Computed values

amorphous W4N, NM calculation, pair cutoffs r_i + r_j + 0.45 Å from covalent radii by r²SCAN (remark: a learned potential made the glass) -> partial coordination number of W around N 5.28, partial coordination number of N around W 1.32, average first-shell coordination of W by W 12.25